Crystal, System, Method, Remark, Conductivity effective mass along a for the undoped host with rigid bands filled to the same electron concentration [mₑ], Optical mass for E ∥ b in the rigid-band model of the undoped crystal at matched electron density [mₑ], "Optical effective mass for E ∥ c (pure host, rigid bands, equal electron count) [mₑ]"
Pmc21 MgZnO₂ doped with 1.3×10^21 cm^-3 Sb on Mg sites (6.25% substitution), "ordered alloy, periodic array of neutral dopants, at the undoped r2SCAN lattice, site symmetry m, no spin-orbit coupling", TASK on r2SCAN geometries, "the same calculation in HSE06 missed its lab check; another form is close in energy, and other methods may prefer it", 0.502, 0.531, 0.513